Relaxed structures from a DFT study of TiAl (P4/mmm); L10 structure, in biaxial tension in (001)

They can include metastable forms, forms that only their symmetry keeps from distorting, and reference structures, such as a clean host or a free molecule. Many lattices were held, and may come from another functional.

The crystal (TiAl), relaxed in r2SCAN with its biaxial tensile strain held at 0.8% and its other strains free:
{"group": "P4/mmm", "cell": {"a": 2.833, "c": 4.031}, "sites": [["Al", "1d", 0.5, 0.5, 0.5], ["Ti", "1a", 0, 0, 0]]}

The crystal (TiAl), relaxed in r2SCAN with its biaxial tensile strain held at 2% and its other strains free:
{"group": "P4/mmm", "cell": {"a": 2.867, "c": 3.982}, "sites": [["Al", "1d", 0.5, 0.5, 0.5], ["Ti", "1a", 0, 0, 0]]}

The crystal (TiAl), relaxed in r2SCAN with its biaxial tensile strain held at 4% and its other strains free:
{"group": "P4/mmm", "cell": {"a": 2.923, "c": 3.884}, "sites": [["Al", "1d", 0.5, 0.5, 0.5], ["Ti", "1a", 0, 0, 0]]}

The crystal (TiAl), relaxed in r2SCAN with its biaxial tensile strain held at 6% and its other strains free:
{"group": "P4/mmm", "cell": {"a": 2.98, "c": 3.783}, "sites": [["Al", "1d", 0.5, 0.5, 0.5], ["Ti", "1a", 0, 0, 0]]}

The crystal (TiAl), relaxed in r2SCAN with its biaxial tensile strain held at 10% and its other strains free:
{"group": "P4/mmm", "cell": {"a": 3.092, "c": 3.499}, "sites": [["Al", "1d", 0.5, 0.5, 0.5], ["Ti", "1a", 0, 0, 0]]}

The crystal (TiAl), relaxed in r2SCAN with its biaxial tensile strain held at 9% and its other strains free:
{"group": "P4/mmm", "cell": {"a": 3.064, "c": 3.601}, "sites": [["Al", "1d", 0.5, 0.5, 0.5], ["Ti", "1a", 0, 0, 0]]}

The crystal (TiAl), relaxed in r2SCAN with its biaxial tensile strain held at 8% and its other strains free:
{"group": "P4/mmm", "cell": {"a": 3.036, "c": 3.672}, "sites": [["Al", "1d", 0.5, 0.5, 0.5], ["Ti", "1a", 0, 0, 0]]}

The crystal (TiAl), relaxed in PBEsol with its biaxial tensile strain held at 0.8% and its other strains free:
{"group": "P4/mmm", "cell": {"a": 2.819, "c": 4.006}, "sites": [["Al", "1d", 0.5, 0.5, 0.5], ["Ti", "1a", 0, 0, 0]]}

The crystal (TiAl), relaxed in PBEsol with its biaxial tensile strain held at 2% and its other strains free:
{"group": "P4/mmm", "cell": {"a": 2.852, "c": 3.949}, "sites": [["Al", "1d", 0.5, 0.5, 0.5], ["Ti", "1a", 0, 0, 0]]}

The crystal (TiAl), relaxed in PBEsol with its biaxial tensile strain held at 4% and its other strains free:
{"group": "P4/mmm", "cell": {"a": 2.908, "c": 3.852}, "sites": [["Al", "1d", 0.5, 0.5, 0.5], ["Ti", "1a", 0, 0, 0]]}

The crystal (TiAl), relaxed in PBEsol with its biaxial tensile strain held at 6% and its other strains free:
{"group": "P4/mmm", "cell": {"a": 2.964, "c": 3.755}, "sites": [["Al", "1d", 0.5, 0.5, 0.5], ["Ti", "1a", 0, 0, 0]]}

The crystal (TiAl), relaxed in PBEsol with its biaxial tensile strain held at 8% and its other strains free:
{"group": "P4/mmm", "cell": {"a": 3.02, "c": 3.653}, "sites": [["Al", "1d", 0.5, 0.5, 0.5], ["Ti", "1a", 0, 0, 0]]}

The crystal (TiAl), relaxed in PBEsol with its biaxial tensile strain held at 10% and its other strains free:
{"group": "P4/mmm", "cell": {"a": 3.076, "c": 3.511}, "sites": [["Al", "1d", 0.5, 0.5, 0.5], ["Ti", "1a", 0, 0, 0]]}

The crystal (TiAl), relaxed in PBEsol with its biaxial tensile strain held at 9.5% and its other strains free:
{"group": "P4/mmm", "cell": {"a": 3.062, "c": 3.553}, "sites": [["Al", "1d", 0.5, 0.5, 0.5], ["Ti", "1a", 0, 0, 0]]}

The crystal (TiAl), relaxed in PBEsol with its biaxial tensile strain held at 9% and its other strains free:
{"group": "P4/mmm", "cell": {"a": 3.048, "c": 3.589}, "sites": [["Al", "1d", 0.5, 0.5, 0.5], ["Ti", "1a", 0, 0, 0]]}

The crystal (TiAl), relaxed in RPBE with its biaxial tensile strain held at 0.8% and its other strains free:
{"group": "P4/mmm", "cell": {"a": 2.868, "c": 4.073}, "sites": [["Al", "1d", 0.5, 0.5, 0.5], ["Ti", "1a", 0, 0, 0]]}

The crystal (TiAl), relaxed in RPBE with its biaxial tensile strain held at 2% and its other strains free:
{"group": "P4/mmm", "cell": {"a": 2.902, "c": 4.022}, "sites": [["Al", "1d", 0.5, 0.5, 0.5], ["Ti", "1a", 0, 0, 0]]}

The crystal (TiAl), relaxed in RPBE with its biaxial tensile strain held at 4% and its other strains free:
{"group": "P4/mmm", "cell": {"a": 2.959, "c": 3.924}, "sites": [["Al", "1d", 0.5, 0.5, 0.5], ["Ti", "1a", 0, 0, 0]]}

The crystal (TiAl), relaxed in RPBE with its biaxial tensile strain held at 6% and its other strains free:
{"group": "P4/mmm", "cell": {"a": 3.016, "c": 3.828}, "sites": [["Al", "1d", 0.5, 0.5, 0.5], ["Ti", "1a", 0, 0, 0]]}

The crystal (TiAl), relaxed in RPBE with its biaxial tensile strain held at 8% and its other strains free:
{"group": "P4/mmm", "cell": {"a": 3.073, "c": 3.724}, "sites": [["Al", "1d", 0.5, 0.5, 0.5], ["Ti", "1a", 0, 0, 0]]}

The crystal (TiAl), relaxed in RPBE with its biaxial tensile strain held at 10% and its other strains free:
{"group": "P4/mmm", "cell": {"a": 3.13, "c": 3.578}, "sites": [["Al", "1d", 0.5, 0.5, 0.5], ["Ti", "1a", 0, 0, 0]]}

The crystal (TiAl), relaxed in RPBE with its biaxial tensile strain held at 9.5% and its other strains free:
{"group": "P4/mmm", "cell": {"a": 3.116, "c": 3.622}, "sites": [["Al", "1d", 0.5, 0.5, 0.5], ["Ti", "1a", 0, 0, 0]]}

The crystal (TiAl), relaxed in RPBE with its biaxial tensile strain held at 9% and its other strains free:
{"group": "P4/mmm", "cell": {"a": 3.101, "c": 3.659}, "sites": [["Al", "1d", 0.5, 0.5, 0.5], ["Ti", "1a", 0, 0, 0]]}
